First-principles data

monoclinic Mo3SiGe5 [C2]
functional: HSE
remark: doubtful: it includes the strain energy of another functional's geometry
MoSi2–MoGe2 mixing energy (P6222 endmembers as reference): 14.49 meV/atom